Calculated properties

Mg3Al2Se6 [R3], neutral Al_i center, 33 atoms per supercell / DFT-HSE06 (remark: doubtful: a missing or small moment may come from starting with too little spin, or none) / calculated widest gap near the Fermi level 1.433 eV / calculated gap between filled and empty levels 0.000 eV / net spin moment of the cell 0.000 μB / largest spin moment on one atom 0.000 μB
(100) HfTi2C3 surface [I4/mmm], d_slab = 9.4 Å / MACE-MPA-0 (machine-learned potential) / surface energy 3.20 J/m2
Fe8Ni [I4/mmm] / PET-OMat-S (machine-learned potential) / formation energy 0.01 eV/atom
ScCoCuSn [F-43m], neutral Sc vacancy, 32-atom cell / AM05 / density of states within about 0.4 eV of the Fermi level 0.782 states/eV per atom
(001) TaNb2Si6 surface [C222], d_slab = 19.7 Å / WC (remark: doubtful: it includes the strain energy of another functional's geometry) / surface energy 2.52 J/m2
(110) RhPdZnGa surface [F-43m], d_slab = 8.5 Å / DFT-r2SCAN / work function 4.87 eV
TaNb3P4 [Cm] / DFT-HSE06 (remark: doubtful: the average over energy may be far from the value at the Fermi level itself, and can even change the other way) / density of states within about 0.4 eV of the Fermi level 0.128 states/eV per atom
TiNbNi [Ima2] / DFT-r2SCAN / density of states within about 0.4 eV of the Fermi level 1.055 states/eV per atom
Ta2NbCo9 [R-3m] / PBEsol+DMFT / largest lasting moment of a d shell in the paramagnet 0.240 μB / largest instantaneous moment of a d shell 1.728 μB / mass enhancement of the quasiparticles 1.499
(110) Ca5Ag surface [P4/mmm], d_slab = 10.7 Å / HISS+SOC (remark: doubtful) / density of states within about 0.2 eV of the Fermi level 0.907 states/eV per atom
LiBiZr2O6 [R3] / DFT-PBEsol / bulk modulus 94 GPa
Zr2WGe2 [P4/mbm], Hf substituting for Zr, 1 in 12 / r2SCAN+SOC (remark: doubtful: it includes the strain energy of another functional's geometry) / substitution energy 0.19 eV
Be2Si2AsP3 [C2] / DFT-HSE06 / volume 17.1 Å³/atom
6H-ZnS, As_Zn center (site 2 of 3), site fraction 1/24 / DFT-PBEsol (remark: doubtful: the cell isn't fully relaxed) / net spin moment of the cell 0.778 μB / largest spin moment on one atom 0.282 μB
Hf3GaC [Cmcm], Mn_Hf center (14-fold site), 5.56% Mn substitution / DFT-PBEsol / lattice constant a 3.319 Å / lattice constant b 11.35 Å / lattice constant c 8.695 Å / mean distance from the doped site to its 2 nearest neighbours 2.120 Å / change in volume per atom -1.453 %
SrLaCo [Cmcm] / DFT-HSE06 / density of states within about 0.2 eV of the Fermi level 0.718 states/eV per atom
Mg5HfAg4 [P4/mmm] / DFT-HSE06 / density of states within about 0.2 eV of the Fermi level 0.392 states/eV per atom
HfCuAl5 [P4/mmm], Zn_Cu center, site fraction 1/4 / DFT-r2SCAN / density of states within about 0.4 eV of the Fermi level 0.406 states/eV per atom
(010) Li2BrI surface [Cm], d_slab = 10.8 Å / DFT-r2SCAN / electron affinity 1.71 eV
Ba8AuAg3 [R-3m], neutral Au-on-Ag antisite, 24-atom cell, from the pure elements / DFT-r2SCAN / formation energy -1.31 eV
MoN [P63/mmc], Lu substituting for Mo (site 1 of 2), 6.25% Lu / DFT-r2SCAN / density of states within about 0.4 eV of the Fermi level 0.383 states/eV per atom
YC [C2/m], neutral H_i center, in the carbon-rich limit, using a cell of 24 atoms / vdW-DF3-opt2 (remark: doubtful: it includes the strain energy of another functional's geometry) / formation energy -1.18 eV
Ba2AuInO4 [P4/mmm], Al_In center, site fraction 1/4 / DFT-r2SCAN / substitution energy -3.58 eV
W4MoO12 [I4/mmm], Ta substituting for W, 1 in 8 / DFT-PBEsol / density of states within about 0.4 eV of the Fermi level 0.364 states/eV per atom / spin polarisation near the Fermi level -11.88 % / largest spin moment on one atom 0.977 μB